RPBE+D3 run on indium phosphide, (110) thin film, ~8 Å thick finished: electron affinity = 3.76 eV
HSEsol run on Al2Ga4Se3S3, sheet (remark: doubtful) finished: electron affinity = 3.64 eV
LDA run on Sc4Sb3AsSe8Te4 [R3m] finished: electron effective mass = 0.42 electron masses
WC run on Mo1 Rh1 [R-3m], neutral Rh_Mo defect, -1% equibiaxial strain in (0001) ∥ cubic {111}, supercell size: 32 atoms finished: density of states within about 0.4 eV of the Fermi level = 0.966 states/eV per atom
PBE run on ordered AlP0.375As0.625 [Cm], neutral V_Al defect (site 1 of 8), pure-element reservoirs, 32-atom supercell finished: formation energy = 3.89 eV
MEAM (force field) run on bcc Fe [Im-3m], (001) surface, 12.7 Å film finished: surface energy = 2.51 J/m²; vs measured: Fe (Im-3m): mean surface energy = 1.95 J/m²
r2SCAN run on B2 TiRu [Pm-3m], (110) surface, 6.5 Å film finished: density of states within about 0.2 eV of the Fermi level = 0.662 states/eV per atom
LDA run on Ga4AlP5 [Cm], neutral P vacancy (site 4 of 5), 30-atom cell, from the pure elements (remark: doubtful: it includes the strain energy of another functional's geometry) finished: formation energy = 3.96 eV
PBE run on Fe1 Mn1 Ni2 (100) [I-4m2], t_film = 7.0 Å (remark: not the ground state) finished: density of states within about 0.2 eV of the Fermi level = 1.096 states/eV per atom, spin polarisation near the Fermi level = -34.36 %, largest spin moment on one atom = 3.927 μB
vdW-DF-C09 run on rhombohedral Sb [R-3m] finished: density of states within about 0.4 eV of the Fermi level = 0.239 states/eV per atom
HSE06@PBE run on Ge1 S1 Se1 Sn1 [Pmc2_1], freestanding sheet, 2-layer finished: computed smallest direct gap = 1.866 eV
PBEsol run on Al1 Ga6 In1 N8 [Cm] finished: volume = 11.7 Å³ per atom
SCAN run on titanium monosilicide, (010) thin film, ~12 Å thick finished: work function = 3.63 eV
PBEsol run on nickel cobalt sulfide [I4_1/amd], neutral V_S defect, pure-element reservoirs, 28-atom supercell (remark: doubtful: it includes the strain energy of another functional's geometry) finished: formation energy = 2.96 eV
PBEsol run on C1 Hf2 N3 Nb2 [Pm], Bi_Nb defect (next to 2 C and 4 N), 1-in-8 replacement finished: density of states within about 0.4 eV of the Fermi level = 0.266 states/eV per atom
PBE+D3 run on Al2AsSb [R3m] finished: electron effective mass = 0.08 electron masses